CuTiGe (space group P6₃mc), (112̄0) slab, 4.1 Å film
functional: WC
work function φ: 4.24 eV

Ag₅In₂Sn₂ (space group P1̄), (010) slab, 5.1 Å film
functional: HISS
work function φ: 4.17 eV

ordered Mg₀.₂₅Zn₀.₇₅Rh (space group R3̄m), (112̄0) slab, 6.4 Å film
functional: PBEsol
work function φ: 4.75 eV

NbGe, film, in (001) orientation,, about 10 Å thick, with Ta for the outermost Nb
functional: MS-PBEl
work function φ: 4.06 eV

PtPdZn₄, film, in (100) orientation,, about 8 Å thick (on the ordered crystal's own axes)
functional: r2SCAN
work function φ: 3.89 eV

WAgCu, film, in (100) orientation,, about 11 Å thick
functional: r2SCAN-L
work function φ: 4.37 eV

Mg₂AuAg, film, in (110) orientation,, about 9 Å thick
functional: PBEsol
work function φ: 4.06 eV

Mg₂Pd₃Zn₄ (space group C2/m), (010) slab, 7.8 Å film
functional: HSE06
work function φ: 4.02 eV

Mg₃La₃PdAu₂ (space group P6̄2m), (101̄0) slab, 6.7 Å film
functional: PBEsol
work function φ: 2.88 eV

Rh₃NiGa₂ (space group P4/mmm), (110) slab, 8.4 Å film
functional: HSE06
work function φ: 4.57 eV

Ti₂TaRu₃ (space group Cmmm), (010) slab, 13.0 Å film
functional: PBEsol
work function φ: 4.61 eV

Li, (0001) film, about 15 Å thick
functional: AM05
work function φ: 2.65 eV

Sc3Cu (space group Immm), (010) surface, 7.1 Å film
functional: HISS
work function φ: 3.47 eV

TiCrAlC (space group P6̄m2), (112̄0) slab, 5.8 Å film
functional: PBEsol
work function φ: 3.58 eV

WPtAu (space group P4/nmm), (100) surface, 9.7 Å film
functional: vdW-DF3-opt2
work function φ: 5.05 eV

LaAg3In2 (space group P63/mmc), (10-10) surface, 12.4 Å film
functional: vdW-DF3-opt1
work function φ: 4.40 eV